Calculated properties

| compound | symmetry | system | theory | remark | result |
|---|---|---|---|---|---|
| CaZnO₂ | P3₁21, #152 | - | HSE06 | - | computed band gap 4.02 eV |
| CaCuBN | P4/nmm, #129 | Cd atom occupying a Ca lattice site, substitution level 1/8 | rev-vdW-DF2 | - | density of states within about 0.4 eV of the Fermi level 0.262 states/eV per atom |
| Cs₂CaI₃Cl | Immm, #71 | - | M06-2X | - | computed band gap 6.79 eV |
| Ag2HgSnSe2Te2 | Fmm2 | Bi substituting for Sn, 1 in 4 | MS-B86bl | - | density of states within about 0.4 eV of the Fermi level 0.299 states/eV per atom |
| V2CAs2 | R-3m | sheet, 2 layers | rVV10 | - | work function 5.09 eV |
| VRuCoPt | Pmmm, #47 | neutral Ru on the vanadium site, 32 atoms/cell | BEEF-vdW | - | density of states within about 0.4 eV of the Fermi level 1.005 states/eV per atom |
| Ca2SnO4 | Pbam | (100) surface, 11.5 Å film | r2SCAN | - | surface energy 1.74 J/m2 |
| TaWN | P4/nmm, #129 | - | r2SCAN+SOC | - | energy of formation -0.82 eV/atom |
| Mn6CN2 | P-31m | S substituting for N, 1 in 6 | r2SCAN+rVV10 | - | density of states within about 0.4 eV of the Fermi level 0.530 states/eV per atom; spin polarisation near the Fermi level -7.73 %; net spin moment of the cell 46.41 μB; largest spin moment on one atom 2.710 μB |
| Ba₂Si | Pnma, #62 | (010) facet, film thickness 5.3 Å | r2SCAN | - | mean distance to the nearest neighbour 3.257 Å; distance between the film's outermost nuclei 3.119 Å; shortest distance between two atoms 3.257 Å |
| Au5Ag4 | I4/mmm | Ga substituting for Au (next to 4 Ag and 8 Au), 1 in 15 | vdW-DF3-opt2 | doubtful | density of states within about 0.4 eV of the Fermi level 0.308 states/eV per atom |
| Ra₂SrPo₃ | P3̄m1, #164 | (101̄0) facet, film thickness 13.1 Å | HSE06 | doubtful: it includes the strain energy of another functional's geometry | surface energy 0.63 J/m2 |
| In₂Al₄Te₅Se | Cm, #8 | - | MS-B86bl | doubtful: it includes the strain energy of another functional's geometry | energy of formation -0.42 eV/atom |
| TiRu3RhAl3 | P4mm | (110) surface, 4.2 Å film | HSE06 | - | computed band gap 0.00 eV |
| BaMgH₄ | Cmcm, #63 | (110) facet, film thickness 11.8 Å | r2SCAN+SOC | - | surface energy 0.59 J/m2 |
| CrWN2 | Cm | Nb substituting for W, 1 in 8 | HSE06 | doubtful: it includes the strain energy of another functional's geometry | substitution energy -2.61 eV |
| CsGdTe₄ | P4/nbm, #125 | (100) facet, film thickness 13.5 Å | HSE06 | - | computed band gap 1.41 eV |
| Li2BrI | Cm | (010) surface, 10.8 Å film | PBEsol | - | surface energy 0.17 J/m2 |
| Fe5Sn | P-3m1 | neutral Sn-on-Fe antisite (next to 12 Fe and 2 Sn), 36-atom cell, Sn-rich | r2SCAN | doubtful: it includes the strain energy of another functional's geometry | defect formation energy 2.08 eV |
| K₂NaCrH₆ | Fm3̄m, #225 | neutral Cr self-interstitial, 30 atoms/cell | r2SCAN | - | largest shift of a host atom 0.643 Å |
| ordered Zr₀.₅Ti₁.₅CSe | P3m1, #156 | - | LDA | - | computed gap between filled and empty levels 0.000 eV |
| MnCr₂S₄ | P1̄, #2 | neutral Mn self-interstitial, 28-atom simulation cell, with respect to the elemental phases | r2SCAN | doubtful: it includes the strain energy of another functional's geometry | defect formation energy 0.96 eV |
| TiTa | Cmmm | (010) surface, 8.0 Å film | HISS | - | computed band gap 0.00 eV |
| Rb₂Mn₃Se₄ | Ibam, #72 | neutral Mn vacancy (site 2 of 2), 36-atom simulation cell, with respect to the elemental phases | r2SCAN | not the ground state | defect formation energy 2.22 eV |